In5Ga2SbAs6 (R3m) | PET-OMAD-S (machine-learned potential) | lowest optical phonon at the zone centre (negative if imaginary): 23.74 cm⁻¹
zinc-blende AlP (F-43m), -1.2% biaxial strain in the (110) plane | DFT (LDA) | lowest optical phonon at the zone centre (negative if imaginary): 446.3 cm⁻¹
rock-salt lanthanum arsenide (Fm-3m), -1% biaxial strain in the (001) plane | DFT-PBEsol | lowest optical phonon at the zone centre (negative if imaginary): 121.5 cm⁻¹
NaCs2I3 (P-3m1) | DFT-PBEsol | lowest optical phonon at the zone centre (negative if imaginary): 34.23 cm⁻¹ | mean electronic relative permittivity: 3.104
magnesium oxide, -2.4% uniaxial strain along [111] | DFT (LDA) | lowest optical phonon at the zone centre (negative if imaginary): 426.3 cm⁻¹ | mean electronic relative permittivity: 3.083 | long-wavelength refractive index (mean over directions): 1.756 | birefringence (extraordinary less ordinary index): -0.011; vs experiment: unstrained MgO (Fm-3m): electronic permittivity 3 (square of refractive index), refractive index 1.74 (at 589 nm)
TiTa2N3 (P-6) | PET-OMat-S (machine-learned potential) | lowest optical phonon at the zone centre (negative if imaginary): 154.7 cm⁻¹
MoZrCSi (R3m) | PET-OMat-S (machine-learned potential) | lowest optical phonon at the zone centre (negative if imaginary): 150.2 cm⁻¹
zirconium diselenide, two-dimensional crystal | PET-OMat-S (machine-learned potential) | lowest optical phonon at the zone centre (negative if imaginary): 76.22 cm⁻¹
ordered Si0.5Sn0.5 (P3m1) | DFT-PBE | lowest optical phonon at the zone centre (negative if imaginary): 47.41 cm⁻¹
MgS3 (P-421m) | DFT-PBEsol | lowest optical phonon at the zone centre (negative if imaginary): 69.06 cm⁻¹ | mean electronic relative permittivity: 6.519 | long-wavelength refractive index (mean over directions): 2.553
lithium tungstate (Fd-3m), +2.4% biaxial strain in the (001) plane, other dimensions held | DFT-PBEsol | lowest optical phonon at the zone centre (negative if imaginary): 87.75 cm⁻¹ | mean electronic relative permittivity: 3.331
ordered Mg0.2Zn0.8S (R3m), +1.5% biaxial strain in the (0001) plane | DFT-PBE | lowest optical phonon at the zone centre (negative if imaginary): 44.59 cm⁻¹ | mean electronic relative permittivity: 5.529 | long-wavelength refractive index (mean over directions): 2.351 | birefringence (extraordinary less ordinary index): -0.042
Mo3Ta5 (R32) | PET-OMat-S (machine-learned potential) | lowest optical phonon at the zone centre (negative if imaginary): 82.67 cm⁻¹
V2MnCoAs2 (R3m), -1.5% biaxial strain in the (11-20) plane | PET-OMat-S (machine-learned potential) | lowest optical phonon at the zone centre (negative if imaginary): 131.7 cm⁻¹
SnHfSr2S6 (P-3m1) | MACE-MPA-0 (machine-learned potential) | lowest optical phonon at the zone centre (negative if imaginary): -112.4 cm⁻¹
CaH2 (Fm-3m), at 3 GPa | DFT-PBEsol | lowest optical phonon at the zone centre (negative if imaginary): 756.9 cm⁻¹
Mo2La3N3O4 (Immm) | PET-OMAD-S (machine-learned potential) | lowest optical phonon at the zone centre (negative if imaginary): -46.19 cm⁻¹
BAlSb2 (P3m1) | DFT-PBEsol | lowest optical phonon at the zone centre (negative if imaginary): 48.43 cm⁻¹
double perovskite MoCaBa2O6 | DFT-PBEsol | lowest optical phonon at the zone centre (negative if imaginary): -90.39 cm⁻¹
AlGa2P2As (P3m1) | DFT-PBE | lowest optical phonon at the zone centre (negative if imaginary): 65.49 cm⁻¹
PbCsCl2Br perovskite (P4/mmm), -2% uniaxial strain along [100] | DFT-PBE | lowest optical phonon at the zone centre (negative if imaginary): -32.73 cm⁻¹
SnSi2O6 (C2), -1.5% uniaxial strain along [100] | DFT-PBEsol | lowest optical phonon at the zone centre (negative if imaginary): 111.3 cm⁻¹
RuAsP (Pmn21), -0.75% uniaxial strain along [001] | DFT-PBE | lowest optical phonon at the zone centre (negative if imaginary): 129.6 cm⁻¹
ZrSi2CGe2 (Cm) | PET-OMAD-S (machine-learned potential) | lowest optical phonon at the zone centre (negative if imaginary): 86.31 cm⁻¹
ScLuIn2O6 (P-3m1) | MACE-MPA-0 (machine-learned potential) | lowest optical phonon at the zone centre (negative if imaginary): -108.4 cm⁻¹
gallium(II) sulfide, two-dimensional crystal, -1.2% biaxial strain in its plane | PET-OMat-S (machine-learned potential) | lowest optical phonon at the zone centre (negative if imaginary): 63.86 cm⁻¹
AlNb6P (Pm-3) | PET-OMAD-S (machine-learned potential) | lowest optical phonon at the zone centre (negative if imaginary): 91.86 cm⁻¹
In6P5As (P3m1) | SevenNet-0 (machine-learned potential) | lowest optical phonon at the zone centre (negative if imaginary): 32.76 cm⁻¹
MgCdTe2 (P-4m2), +1.2% uniaxial strain along [001] | PBE+D3(BJ) | lowest optical phonon at the zone centre (negative if imaginary): 43.19 cm⁻¹
ordered Mg0.75Zn0.25O (Pm-3m), +2.4% shear strain between [001] and [110] | PET-OMAD-S (machine-learned potential) | lowest optical phonon at the zone centre (negative if imaginary): 183.3 cm⁻¹
Ba2ZrTiO6 (P4/mmm), -0.5% biaxial strain in the (100) plane | PET-MAD-S 1.6 (machine-learned potential) | lowest optical phonon at the zone centre (negative if imaginary): -287.4 cm⁻¹
BiCuNCl (R3m) | DFT (LDA) | lowest optical phonon at the zone centre (negative if imaginary): -84.63 cm⁻¹